HISS predicts that a defect of charge +2 consisting of holes self-trapped as a peroxide in an amorphous oxide of indium, gallium and zinc in the atomic ratio 1:4:1 (on atoms up to a few Å from a valence-band-edge O atom initially bound to Ga at 1.82 and 1.91 Å and to In at 2.10 Å) (remark: a learned potential made the glass; not checked against measurements, and a related check on crystals missed; a single hole may be bound too weakly; one site in one model; includes a lasting rearrangement of the glass) has a trap depth Ec − Et (+2/+1) of 1.65 eV and a trap level Et − Ev (+2/+1) of 2.34 eV. RPBE//r2SCAN+rVV10 gives an inhibitor layer of butylphosphonic acid (bound by BuPO3H2 → PC4H10O3* + ½ H2) on clean (100) surface of TiN (A = 1.78 nm² per cell) (remark: r2SCAN+rVV10 missed its lab check on layers' densities and losses; its electronic state is in doubt) a θ_sat, until sites run out or further molecules gain over 2.0 eV less than the first of 5.6 molecules per nm². r2SCAN+rVV10 gives V single atom on pristine 1T-phase PtSe₂ monolayer, free-standing (remark: this method missed its lab check) a binding energy at the global-minimum site with respect to the free atom, positive if bound of 4.31 eV, a relative energy of the permeation transition state (reference: isolated atom) of -2.67 eV, an energy relative to bulk V at its deepest site of 0.60 eV and a transition-state energy of through-layer migration, bulk vanadium as reference of 2.24 eV. r²SCAN gives Cd_In in bixbyite In₂O₃ (space group Ia-3, No. 206) (charge -1, on the In site with 6 O at 2.13 to 2.23 Å, atom: O with 3 In at 2.11 to 2.17 Å and 1 Cd at 2.35 Å, 2.3 Å from the defect) a ground-state Bader charge of O of -1.28 e and a Δq_Bader(O) relative to the pristine bulk of 0.01 e. HISS gives interstitial H near the interface of SiO2 on Si(001) under 1.5% biaxial tension (5.5 Å into the amorphous SiO2 from interface 1, bonded to 1 O at charge +1, bonded to 1 Si at charge -1) (remark: one site in one model; shallow levels aren't counted) a preferred charge state for a Fermi level at the Si valence-band edge of 1 e and a stable defect charge at the n-type limit of the Si gap (EF = E_CBM) of -1 e. harmonic transition-state theory on r2SCAN+rVV10//rev-vdW-DF2 predicts that CHNH₂* dissociation into NH₂* and CH* on the Al/Rh-terminated RhAl(110) surface (remark: the same calculation in rev-vdW-DF2 missed its lab check on barriers) has a log10 of the rate constant of the forward reaction in s⁻¹ at 200 °C of 3.1, a log10 of the rate constant of the forward reaction in s⁻¹ at 300 °C of 4.8, a log10 of the rate constant of the forward reaction in s⁻¹ at 400 °C of 6.0 and a log10 kb (s⁻¹ per site, unit coverages) at 300 °C of 4.5. HISS predicts that H interstitial in amorphous Ga-Zn-O (Ga:Zn = 5:1) (model 7 (174 atoms/cell)) (remark: a learned potential made the glass; the activation energy is too high, to judge by measurements) has an Em (long-range, from the deepest site), q = +1 of 1.39 eV. ωB97M-V//ωB97X-D3(BJ) gives the gas-phase dissociation IrCl4⁺ → IrCl3 + Cl⁺ (remark: not checked against measurements) a dissociation energy D_0 of 5.65 eV.